Calculated properties

Y2AgGe (space group Amm2) by SCAN → electronic DOS in a window of about ±0.2 eV centered on the Fermi energy 0.572 states/eV per atom, mean carrier speed at the Fermi energy 3.048 10⁵ m/s